Calculated properties

Ziman's formula (on r2SCAN's electron-phonon coupling, with PBEsol's spin-orbit correction) run on La10O3Sn4 (I4/mmm) finished: phonon-limited (1/ρ)(dρ/dT) at T = 300 K = 0.352 % per K
Ziman's formula (on r2SCAN's electron-phonon coupling, with PBEsol's spin-orbit correction) run on Hf3Ru2 (I4/mmm), spin-orbit: if heavy finished: phonon-limited (1/ρ)(dρ/dT) at T = 300 K = 0.354 % per K